We ran PET-OMat-S (machine-learned potential) on trigonal NbSiC<sub>2</sub> in P3m1 and found that its incompressibility is 184 GPa. We ran r2SCAN+D3(BJ) on Al2SeS in P-6m2 and found that its calculated smallest direct gap is 2.721 eV. We ran r2SCAN+rVV10 on rhombohedral Al<sub>2</sub>GaLaO<sub>6</sub> in R3 and found that its calculated smallest direct gap is 4.841 eV. We ran PBEsol on monoclinic ZrHfBaCaO<sub>6</sub> in Pm (+3% uniaxial deformation along [100]) and found that its mean atomic volume is 14.1 A^3/atom.